{"formula": "CsKAgSb", "sg": "#11", "xc": "HLE16", "⟨ε_∞⟩": 5.327, "mean long-wavelength refractive index": 2.308}
{"formula": "YZnPO", "sg": "R-3m", "xc": "HSE06", "V/N [Å³ per atom]": 16.5}
{"formula": "LaCa4Mg", "sg": "P4/mmm", "xc": "GGA-PBEsol", "remark": "doubtful", "density of electronic states g(E) within roughly 0.2 eV on either side of the Fermi level [states/eV per atom]": 1.479}
{"formula": "BaCa4Bi2O2", "sg": "#25", "xc": "HISS+SOC", "V/N [Å³ per atom]": 26.3}
{"formula": "HfSnSe2Te2", "sg": "#164", "xc": "r²SCAN-L", "density of electronic states g(E) within roughly 0.2 eV on either side of the Fermi level [states/eV per atom]": 0.142}
{"formula": "Ruddlesden-Popper Ba2SnO4", "sg": "I4/mmm", "xc": "G0W0+BSE", "binding energy of the lowest Q = 0 exciton [eV]": 0.511, "lowest bright exciton energy [eV]": 4.808, "refractive index at λ = 589 nm from the Bethe–Salpeter equation": 2.016}
{"formula": "Al3BP3Sb", "sg": "#38", "xc": "HSE06", "calculated min. direct gap [eV]": 1.556, "directional harmonic mean hole mass ⟨1/m_h*⟩⁻¹ [m₀]": 0.285, "G_Hill [GPa]": 56.60, "polycrystalline Young's modulus (Hill) [GPa]": 140.6, "isotropic Poisson ratio (VRH)": 0.242, "theoretical Vickers hardness (H_v, empirical model) [GPa]": 8.546}
{"formula": "L12 Ni3Co", "case": "(001)-plane biaxial strain: +0.8%", "xc": "GGA-PBEsol", "remark": "without LO-TO splitting", "highest phonon wavenumber at q = 0 (without LO–TO splitting) [cm^-1]": 289}
{"formula": "MgCdZn3S5", "sg": "R3m", "xc": "r²SCAN", "a [Å]": 3.904, "c [Å]": 48.33, "mass density [g cm⁻³]": 3.851, "nearest-neighbor distance averaged over all atoms [Å]": 2.371, "minimum first-shell distance around Zn [Å]": 2.331, "maximum first-shell Zn–neighbour separation r_max [Å]": 2.372}
{"formula": "rhombohedral Sb2Te3", "case": "uniaxial [1-100] strain of -1.6%", "xc": "rVV10", "strain energy [meV/atom]": 1.316, "stress along the uniaxial loading direction (positive for tension) [GPa]": -0.767}
{"formula": "ZnLaYAl", "sg": "#216", "xc": "HSE06", "V/N [Å³ per atom]": 25.5}
{"formula": "LuAgSSe", "sg": "#166", "xc": "r²SCAN", "a [Å]": 4.321, "c [Å]": 33.36, "mass density [g cm⁻³]": 7.277, "nearest-neighbor distance averaged over all atoms [Å]": 2.681, "minimum first-shell distance around Se [Å]": 2.744, "maximum first-shell Se–neighbour separation r_max [Å]": 3.061}
{"formula": "orthorhombic Ag2SO4", "sg": "Fddd", "xc": "r²SCAN0+SOC", "calculated min. direct gap [eV]": 4.255}
{"formula": "3R-WSe2", "sg": "R3m", "xc": "r²SCAN+D3(BJ)-ATM", "relative energy vs. the 2H polytype [meV/atom]": 1.70}
{"formula": "Ta8Ir", "sg": "#139", "xc": "GGA-PBEsol", "lowest ω_opt(Γ) (< 0 if imaginary) [cm^-1]": 94.74}
{"formula": "K2PbI4", "sg": "#12", "xc": "r²SCAN", "calculated energy gap [eV]": 2.93}
{"formula": "hexagonal graphite (C)", "case": "uniaxial [1-100] strain of +2%", "xc": "vdW-DF3-opt1", "lowest ω_opt(Γ) (< 0 if imaginary) [cm^-1]": 47.57}
{"formula": "Y6AlGaN2", "sg": "#225", "case": "strained +2.25% in shear between [110] and [001]", "xc": "HSE06", "lowest ω_opt(Γ) (< 0 if imaginary) [cm^-1]": 49.87}
{"formula": "N2O", "sg": "#62", "case": "at 1 GPa", "xc": "PET-OMAD-S+D3(BJ) (machine-learned potential)", "lowest ω_opt(Γ) (< 0 if imaginary) [cm^-1]": 39.15}
{"formula": "VMo2W3", "sg": "#123", "xc": "HSE06", "remark": "without LO-TO splitting", "highest phonon wavenumber at q = 0 (without LO–TO splitting) [cm^-1]": 339}
{"formula": "Cu4Zn2Si2Se5S3", "sg": "#1", "xc": "HSE06", "calculated energy gap [eV]": 2.09}
{"formula": "TlGaF4", "sg": "P4/mmm", "case": "on the lattice of CsGaF4", "xc": "HSE06", "remark": "doubtful: two programs disagree under PBEsol", "calculated min. direct gap [eV]": 5.869}
{"formula": "SrCaIr4Ge4", "sg": "#65", "xc": "PET-OMat-S (machine-learned potential)", "lowest ω_opt(Γ) (< 0 if imaginary) [cm^-1]": 69.95}
{"formula": "ZrNiCuSi2", "sg": "#119", "case": "uniaxial [100] strain of +1.2%", "xc": "GGA-PBEsol", "remark": "without LO-TO splitting", "highest phonon wavenumber at q = 0 (without LO–TO splitting) [cm^-1]": 511}